Computed values

Compound; Space group; System; Theory; Remark; Result; measured
K2CuMnF6; Cmc2_1, orthorhombic; -; r2SCAN+U; -; computed least direct gap 0.57 eV; -
CePdP; P6_3/mmc, hexagonal; -; r2SCAN; -; energy of formation -1.38 eV/atom; -
PaPtSn; F-43m, cubic; -; r2SCAN; -; "largest atomic moment 0.78 μB; magnetisation 0.16 T; size of the spin polarisation at Fermi level 94 %; lead of parallel spins over the best other order 0.0 meV per magnetic atom"; -
Rb2LiRhBr6; P-3m1, trigonal; -; r2SCAN+rVV10; -; "density 4.38 g/cm³; energy above competing phases -9 meV/atom; cohesive energy 3.20 eV/atom"; -
Fr4SnTe2Se; Cm; -; r2SCAN+rVV10; -; "density 5.49 g/cm³; energy above competing phases 51 meV/atom"; -
ZnTcF6; R-3, rhombohedral; -; r2SCAN; -; volume 12.8 Å³/atom; -
MnNb2O7; C2/c, monoclinic; -; r2SCAN; -; energy of formation -2.57 eV/atom; -
NiAs-type MnSe; P63/mmc; -; r2SCAN linear response; -; "magnon bandwidth by linear response 71 meV; Curie-Weiss temperature by linear response -766 K; magnon speed by linear response 32.6 km/s"; MnSe (Fm-3m): Curie-Weiss temperature -360 K
brucite (Mg(OH)2); P-3m1; -; PBE; -; "density 2.27 g/cm³; energy above competing phases -12 meV/atom; cohesive energy 4.18 eV/atom"; density 2.39 g/cm³ (brucite, given as specific gravity), cohesive energy 2005.9 kJ/mol (enthalpy of atomisation at 298 K)
LiV2S4; Pnnm, orthorhombic; -; r2SCAN; -; net moment 0.00 μB/atom; -
Re6BeB2; Pbcn; -; r2SCAN; -; net moment 0.00 μB/atom; -
AgCuNiF6; R3; -; r2SCAN+U; -; "density 5.11 g/cm³; energy above competing phases 46 meV/atom"; -
defect pyrochlore silver antimonate; -; -; DD-r2SCANH with spin-orbit coupling; -; excess of the least direct gap over the band gap by DD-r2SCANH 0.00 eV; -
molybdenum pentoxide (Mo2O5); I4_1/amd, tetragonal; -; r2SCAN; -; "density 5.02 g/cm³; cohesive energy 5.68 eV/atom; states at Fermi level 0.285 per eV per atom"; -
Zr2FeCo2NiSi4; P-4m2; -; r2SCAN; -; energy of formation -0.71 eV/atom; -
KFeF4; Cmcm; -; r2SCAN+rVV10; -; "largest atomic moment 3.94 μB; magnetisation 0.00 T; lead of parallel spins over the best other order -132 meV per magnetic atom"; -
Ba4Gd4Th12As19; R3m, rhombohedral; -; r2SCAN+rVV10; the magnetic order is undecided; "largest atomic moment 7.06 μB; magnetisation 0.15 T; size of the spin polarisation at Fermi level 0.0 %; lead of parallel spins over the best other order -2 meV per magnetic atom"; -
SrGa2Te4; I422, tetragonal; -; r2SCAN; -; "density 5.20 g/cm³; energy above competing phases 12 meV/atom"; -
lithium ferrite (LiFe5O8); F-43m, cubic; transition: Curie; r2SCAN+U fit to orders; -; "mean-field Curie temperature by the fit to orders 593 K; Curie-Weiss temperature by the fit to orders -514 K; magnon bandwidth by the fit to orders 122 meV; spin-wave stiffness by the fit to orders 113 meV Å²"; -
CaBeVN3; Cc; -; r2SCAN; -; computed band gap 1.48 eV; -
LuGeCl7; P-3; -; the Bethe-Salpeter equation (on r2SCAN's bands); -; "binding energy of the lowest singlet exciton by the Bethe-Salpeter equation 2.984 eV; height of the first bright exciton above the lowest singlet 663 meV; separation of the lowest singlet from the first that isn't dark 663 meV; total oscillator strength of the first bright exciton 0.22 per nm³; best-polarised oscillator strength of the first bright exciton 0.3 per nm³; height of the lowest singlet exciton above the lowest triplet 434.4 meV"; -
LaMgPtSn; F-43m, cubic; -; PBE; -; energy of formation -0.60 eV/atom; -
RaSrHf2O6; Cmmm, orthorhombic; -; r2SCAN; -; "density 8.83 g/cm³; energy above competing phases 16 meV/atom; cohesive energy 6.90 eV/atom"; -
Sc3Fe4AlGe; I212121; -; r2SCAN; -; "energy above competing phases 92 meV/atom; cohesive energy 4.58 eV/atom; states at Fermi level 0.52 per eV per atom"; -
infinite-layer SrCuO2; P4/mmm; -; r2SCANh; -; computed band gap 1.48 eV; SrCuO2 (phase not stated): optical gap 1.8 eV
lithium perchlorate (LiClO4); P2_1/m, monoclinic; -; r2SCAN+rVV10; -; computed band gap of a free layer 7.14 eV; -
ordered Sr0.6Ca0.4Si; Cmcm, orthorhombic; -; r2SCAN; -; volume 26.1 Å³/atom; -
K2OsO2Cl4; I4/mmm; -; r2SCAN+rVV10; -; "density 3.63 g/cm³; energy above competing phases 10 meV/atom; cohesive energy 3.90 eV/atom"; density 3.42 g/cm³
Rb2Hg3Te4; Ibam, orthorhombic; -; HSE06; -; computed band gap 1.90 eV; -
BaV3S6; P-31m, trigonal; double counting: fixed, kelvin: 600; PBEsol+DMFT at 600 K with a fixed double counting, paramagnetic; -; "paramagnet's gap by DMFT 0.0 eV; mass enhancement by DMFT 2.5; electronic heat capacity coefficient γ by DMFT, per formula unit 44.0 mJ/(mol K²); paramagnet's largest lasting local moment along one axis by DMFT 1.4 μB; largest instantaneous local moment along one axis by DMFT 2.15 μB"; -
V2CoB6; R-3m, rhombohedral; -; PBE; -; energy of formation -0.45 eV/atom; -
MgTiTe2; P-3m1, trigonal; -; PBEsol; -; "largest atomic moment 1.03 μB; magnetisation 0.00 T; size of the spin polarisation at Fermi level 0.0 %; lead of parallel spins over the best other order -44 meV per magnetic atom"; -